With HSE06, we obtain for the chlorine–titanium complex (Cl(C)–Ti(Si)) in 4H-silicon carbide (4H polytype, charge -1, spin 1, on the quasi-cubic site of C and the quasi-cubic site of Si, about Cs symmetry, nucleus: C with 3 Si at 1.81 to 1.82 Å and 1 Ti at 2.05 Å, 2.05 Å from the atom with the most spin, mean of 3 alike) an isotropic ¹³C hyperfine coupling a of -6.47 MHz, an axial ¹³C hyperfine coupling b (A∥ = a + 2b) of 1.33 MHz, a net spin on the atom (in its Voronoi cell) of 0.037 electrons, a net s spin on the atom (in its PAW sphere) of -0.002 electrons and a net p spin on the atom (in its PAW sphere) of -0.001 electrons.